First-principles data

Q: What does ωB97M-V without VV10//ωB97X-D3(BJ) give for gaseous Mo(C6H6)2 (name: bis(benzene)molybdenum)?
A: The permanent dipole moment is 0.00 D.

Task: estimate the PBE0-D3(BJ) result for gaseous Fe(triaz)3 (triaz: 1,3-diisopropyltriazenido) (remark: a ground state's spin is unsure).
Answer: permanent dipole moment 0.20 D, highest occupied molecular orbital eigenvalue, ε_HOMO -5.70 eV, calculated HOMO–LUMO gap 4.36 eV, vibrational zero-point energy 1621.3 kJ mol⁻¹, S°(298 K) 860 J/(mol K) and harmonic IR peak position of the most intense band 1425 cm^-1

Q: What does scalar-relativistic r²SCAN give for an isolated system of one neutral beryllium atom and one neutral tungsten atom (μ < 0 if W is δ−, lowest-energy electronic solution found)?
A: The electric dipole moment μ(r = 1.6 Å) is 1.07 D, the electric dipole moment μ(r = 1.8 Å) is 1.55 D, the electric dipole moment μ(r = 2 Å) is 1.63 D and the electric dipole moment μ(r = 2.2 Å) is 1.56 D.

Q: What does scalar-relativistic r²SCAN give for an isolated pair of neutral Pd and Pt atoms (lowest electronic state found, positive if the Pt end is positive)?
A: The electric dipole moment μ(r = 0.4 Å) is 0.01 D, the electric dipole moment μ(r = 0.45 Å) is -0.08 D, the electric dipole moment μ(r = 0.5 Å) is -0.84 D, the electric dipole moment μ(r = 0.6 Å) is -0.05 D, the electric dipole moment μ(r = 0.7 Å) is -0.66 D and the electric dipole moment μ(r = 0.8 Å) is -0.55 D.

Task: estimate the ωB97M-V without VV10//ωB97X-D3(BJ) result for gaseous OSiMe3 (name: trimethylsiloxyl radical).
Answer: permanent dipole moment 2.23 D

Task: estimate the scalar-relativistic r²SCAN result for an isolated system of one neutral copper atom and one neutral arsenic atom (μ < 0 if As is δ−, lowest-energy electronic solution found).
Answer: electric dipole moment μ(r = 2 Å) -2.25 D

Q: What does scalar-relativistic r²SCAN give for an isolated system of one neutral iron atom and one neutral tin atom (μ < 0 if Sn is δ−, lowest-energy electronic solution found)?
A: The electric dipole moment μ(r = 0.3 Å) is 1.89 D, the electric dipole moment μ(r = 0.35 Å) is 2.13 D, the electric dipole moment μ(r = 0.4 Å) is 1.63 D, the electric dipole moment μ(r = 0.45 Å) is -1.01 D, the electric dipole moment μ(r = 0.5 Å) is -0.56 D and the electric dipole moment μ(r = 0.6 Å) is 1.93 D.

Task: estimate the scalar-relativistic r²SCAN result for an isolated system of one neutral phosphorus atom and one neutral palladium atom (μ < 0 if Pd is δ−, lowest-energy electronic solution found).
Answer: electric dipole moment μ(r = 0.6 Å) 2.20 D, electric dipole moment μ(r = 0.7 Å) 2.95 D, electric dipole moment μ(r = 0.8 Å) 4.30 D, electric dipole moment μ(r = 0.9 Å) -0.41 D, electric dipole moment μ(r = 1 Å) -0.24 D and electric dipole moment μ(r = 1.1 Å) 0.17 D

Task: estimate the rev-vdW-DF2 result for gaseous Sr(C5Me5)2(C4H10O) (C4H10O has SMILES CCOCC) (from the crystal with space group P212121, 4 formula units per primitive cell, an ordered model of a disordered crystal).
Answer: permanent dipole moment 5.59 D, Sr-O bond length (avg.) 2.598 Å and Sr-C bond length (avg.) 2.809 Å

Task: estimate the scalar-relativistic r²SCAN result for an isolated system of one neutral phosphorus atom and one neutral tellurium atom (μ < 0 if Te is δ−, lowest-energy electronic solution found).
Answer: electric dipole moment μ(r = 2 Å) 0.88 D and electric dipole moment μ(r = 2.2 Å) 0.61 D

Task: estimate the PBE0-D3(BJ) result for gaseous N2H4.
Answer: total dipole moment 1.91 D, orbital energy of the HOMO, ε_HOMO -7.24 eV, calculated HOMO-LUMO gap 6.95 eV, E_ZPE 141.3 kJ mol⁻¹ and S°(298 K) 236 J/(mol K)

Q: What does ωB97M-V without VV10//ωB97X-D3(BJ) give for gaseous GaMeF2 (name: difluoro(methyl)gallium)?
A: The permanent dipole moment is 3.68 D.

Task: estimate the scalar-relativistic r²SCAN result for an isolated pair of neutral Ar and Kr atoms (lowest electronic state found, positive if the Kr end is positive).
Answer: electric dipole moment μ(r = 1.8 Å) -0.90 D, electric dipole moment μ(r = 2 Å) -0.61 D, electric dipole moment μ(r = 2.2 Å) -0.40 D, electric dipole moment μ(r = 2.4 Å) -0.26 D, electric dipole moment μ(r = 2.6 Å) -0.17 D and electric dipole moment μ(r = 2.8 Å) -0.11 D

Q: What does PBE0-D3(BJ) give for gaseous Sn(OAc)2?
A: The permanent dipole moment is 0.91 D, the highest occupied molecular orbital eigenvalue, ε_HOMO is -7.22 eV, the calculated HOMO–LUMO gap is 6.21 eV, the vibrational zero-point energy is 269.1 kJ mol⁻¹, the S°(298 K) is 444 J/(mol K) and the harmonic IR peak position of the most intense band is 1502 cm^-1.

Q: What does PBE0-D3(BJ) give for gaseous AsH2(SMe)?
A: The permanent dipole moment is 1.69 D, the highest occupied molecular orbital eigenvalue, ε_HOMO is -6.82 eV, the calculated HOMO–LUMO gap is 6.13 eV, the vibrational zero-point energy is 143.7 kJ mol⁻¹, the S°(298 K) is 313 J/(mol K) and the harmonic IR peak position of the most intense band is 2159 cm^-1.

Q: What does ωB97M-V without VV10//ωB97X-D3(BJ) give for gaseous AlH(iPr) (name: hydrido(isopropyl)aluminium)?
A: The permanent dipole moment is 0.86 D.

Task: estimate the PBE0-D3(BJ) result for gaseous Ti(OSiMe3)4.
Answer: permanent dipole moment 1.51 D, highest occupied molecular orbital eigenvalue, ε_HOMO -7.81 eV, calculated HOMO–LUMO gap 6.98 eV, vibrational zero-point energy 1212.6 kJ mol⁻¹, S°(298 K) 937 J/(mol K) and harmonic IR peak position of the most intense band 940 cm^-1

Q: What does ωB97M-V without VV10//ωB97X-D3(BJ) give for gaseous ZnMe(OSiH3) (name: methyl(siloxo)zinc)?
A: The permanent dipole moment is 2.44 D.

Q: What does ωB97M-V without VV10//ωB97X-D3(BJ) give for gaseous CHClBrI (name: bromochloroiodomethane)?
A: The permanent dipole moment is 0.87 D.

Task: estimate the scalar-relativistic r²SCAN result for an isolated pair of neutral Ne and Sc atoms (lowest electronic state found, positive if the Sc end is positive).
Answer: electric dipole moment μ(r = 0.4 Å) 1.04 D, electric dipole moment μ(r = 0.45 Å) 1.70 D, electric dipole moment μ(r = 0.5 Å) 1.23 D, electric dipole moment μ(r = 0.6 Å) 0.99 D, electric dipole moment μ(r = 0.7 Å) 1.06 D and electric dipole moment μ(r = 0.8 Å) 0.34 D

Q: What does rev-vdW-DF2 give for gaseous GaC6H16NO, the monomer of Ga2(dmae)2(Me)4 (from the crystal with space group Pna21, hypothetical packing copied from the In analogue)?
A: The permanent dipole moment is 4.75 D and the minimum harmonic wave number is 34 cm^-1.

Task: estimate the rev-vdW-DF2 result for gaseous RhC12F12H5N5, the monomer of Rh2(C5HF6N2)4(MeCN)2 (C5HF6N2 has SMILES FC(F)(F)c1cc(C(F)(F)F)[n-]n1) (from the crystal with space group P-1, 1 formula unit per primitive cell).
Answer: permanent dipole moment 8.22 D

Task: estimate the ωB97M-V without VV10//ωB97X-D3(BJ) result for gaseous NbO(OMe) (name: methoxooxoniobium).
Answer: permanent dipole moment 3.04 D

Task: estimate the scalar-relativistic r²SCAN result for an isolated system of one neutral hydrogen atom and one neutral argon atom (μ < 0 if Ar is δ−, lowest-energy electronic solution found).
Answer: electric dipole moment μ(r = 0.05 Å) 0.56 D, electric dipole moment μ(r = 0.07 Å) 0.93 D, electric dipole moment μ(r = 0.1 Å) 1.28 D, electric dipole moment μ(r = 0.125 Å) 1.36 D, electric dipole moment μ(r = 0.15 Å) 1.33 D and electric dipole moment μ(r = 0.2 Å) 1.23 D

Q: What does ωB97X-D3(BJ) give for gaseous CH3N(CH3)SiH(SiH3)N(CH3)CH3?
A: The total dipole moment is 1.39 D.

Task: estimate the ωB97M-V without VV10//ωB97X-D3(BJ) result for gaseous PO2I (name: iododioxophosphorus).
Answer: permanent dipole moment 3.13 D

Q: What does ωB97M-V without VV10//ωB97X-D3(BJ) give for gaseous FeCpEt(CO) (name: carbonyl(cyclopentadienyl)(ethyl)iron) (remark: a ground state's spin is unsure)?
A: The permanent dipole moment is 1.80 D.

Task: estimate the ωB97M-V without VV10//ωB97X-D3(BJ) result for gaseous GaMe(tBu) (name: (tert-butyl)(methyl)gallium).
Answer: permanent dipole moment 0.46 D

Task: estimate the scalar-relativistic r²SCAN result for an isolated system of one neutral molybdenum atom and one neutral iodine atom (μ < 0 if I is δ−, lowest-energy electronic solution found).
Answer: electric dipole moment μ(r = 0.8 Å) 2.79 D, electric dipole moment μ(r = 0.9 Å) 2.50 D, electric dipole moment μ(r = 1 Å) 2.37 D, electric dipole moment μ(r = 1.1 Å) 1.92 D, electric dipole moment μ(r = 1.2 Å) 1.39 D and electric dipole moment μ(r = 1.3 Å) 1.52 D

Q: What does scalar-relativistic r²SCAN give for an isolated pair of neutral Li and Ba atoms (lowest electronic state found, positive if the Ba end is positive)?
A: The electric dipole moment μ(r = 2.4 Å) is 3.47 D, the electric dipole moment μ(r = 2.6 Å) is 1.09 D, the electric dipole moment μ(r = 2.8 Å) is 0.99 D and the electric dipole moment μ(r = 3 Å) is 0.92 D.

Q: What does PBE0-D3(BJ) give for gaseous CH2CHCHCO?
A: The total dipole moment is 0.89 D, the orbital energy of the HOMO, ε_HOMO is -6.34 eV, the calculated HOMO-LUMO gap is 5.17 eV, the E_ZPE is 174.8 kJ mol⁻¹ and the S°(298 K) is 301 J/(mol K).

Q: What does rev-vdW-DF2 give for gaseous Al2(dmap)2(Me)4 (from the crystal with space group P21/c, 4 formula units per primitive cell, hypothetical packing copied from the In analogue, an ordered model of a disordered crystal)?
A: The permanent dipole moment is 0.00 D, the Al-O bond length (avg.) is 1.910 Å, the Al-C bond length (avg.) is 1.990 Å and the Al-N bond length (avg.) is 2.431 Å.